DFT results

* wurtzite AlN in P63mc, Ga on Al's site next to a vacancy of N, charge -2, spin 1/2, about Cs symmetry, nucleus: N with 3 Al at 1.85 to 1.86 Å and 1 Ga at 2.06 Å, 4.3 Å from the atom with the most spin, mean of 2 alike: r²SCAN on HSE06 geometries ¹⁴N nuclear quadrupole coupling constant 0.76 MHz, Voronoi spin population of the atom 0.024 electrons
* wurtzite GaN in P63mc, B on Ga's site next to Mg on Ga's site, charge 0, spin 1/2, about C1 symmetry, nucleus: N with 4 Ga at 1.94 to 1.96 Å, 2.97 Å from the atom with the most spin: r²SCAN on HSE06 geometries ¹⁴N nuclear quadrupole coupling constant 0.20 MHz, Voronoi spin population of the atom 0.050 electrons
* cubic boron nitride, complex of an O atom occupying a N lattice site and the B vacancy, charge +1, spin 3/2, about C3v symmetry, nucleus: N with 3 B at 1.53 Å, with the most spin, mean of 3 alike: r²SCAN on HSE06 geometries (remark: a state with opposed spins is lower; not HSE06's ground state) ¹⁴N nuclear quadrupole coupling constant 2.94 MHz, Voronoi spin population of the atom 0.708 electrons